We ran r2SCAN on orthorhombic NiHf₃O (space group Cmcm) and found that its bulk elastic modulus is 178 GPa.
We ran PBEsol on orthorhombic AlLaN₂ (space group P2₁2₁2₁) and found that its bulk elastic modulus is 124 GPa.
When CsTa(BO3)2 (space group R-3m) is calculated with r2SCAN, the bulk elastic modulus is 65 GPa.
When Co3Ge2 (space group Pnma) is calculated with r2SCAN, the bulk elastic modulus is 163 GPa.
We ran r2SCAN on BaCaZnTe3 (space group Pnma) and found that its bulk elastic modulus is 27 GPa.
When Li3Se4 (space group P-6m2) is calculated with r²SCAN+D4, the bulk elastic modulus is 32 GPa.
When rhombohedral Rh₄In₃Sb₃Te₆ (space group R3) is calculated with r²SCAN+rVV10, the bulk elastic modulus is 84 GPa.
When cubic IrScLiP (space group F-43m) is calculated with r2SCAN, the bulk elastic modulus is 143 GPa.
When Sn3S4 (space group Pm-3m) is calculated with r2SCAN, the bulk elastic modulus is 67 GPa.
When tetragonal BiIn₂K₂As (space group P4mm) is calculated with r²SCAN+rVV10, the bulk elastic modulus is 24 GPa.
We ran r2SCAN on orthorhombic CaTeO₄ (space group Pbcn) and found that its bulk elastic modulus is 95 GPa.
We ran r²SCAN+rVV10 on trigonal SnTe₂ (space group P-3m1) and found that its bulk elastic modulus is 22 GPa.
When monoclinic Be₇MgTe₈ (space group C2) is calculated with r²SCAN+rVV10, the bulk elastic modulus is 57 GPa.
We ran r2SCAN on rhombohedral Na₄C₄As (space group R-3m) and found that its bulk elastic modulus is 44 GPa.
We ran r²SCAN+rVV10 on monoclinic ordered Mg₀.₅Zn₀.₅SiP₂ (space group P2₁) and found that its bulk elastic modulus is 87 GPa.
We ran LDA on half-Heusler NiTiSb and found that its bulk elastic modulus is 152 GPa.
When monoclinic Al₂Mo₃Ge₄ (space group C2) is calculated with r2SCAN, the bulk elastic modulus is 178 GPa.
We ran PBEsol on ScTiN2 (space group I41/amd) and found that its bulk elastic modulus is 256 GPa.
We ran r2SCAN on orthorhombic Ga₂Be₂Nb₃Si₂ (space group Immm) and found that its bulk elastic modulus is 162 GPa.
We ran r²SCAN+rVV10 on rhombohedral NaSbTe₂ (space group R-3m) and found that its bulk elastic modulus is 34 GPa.
When FeNbO4 (space group P21/c) is calculated with r²SCAN+U, the bulk elastic modulus is 210 GPa.
We ran r2SCAN on Cu5S2Cl3 (space group P3m1) and found that its bulk elastic modulus is 33 GPa.
We ran r2SCAN on rhombohedral Sn₃TiLu₄O₁₄ (space group R-3m) and found that its bulk elastic modulus is 196 GPa.
We ran r²SCAN+rVV10 on orthorhombic NiWLi₂K₄As₄ (space group I222) and found that its bulk elastic modulus is 34 GPa.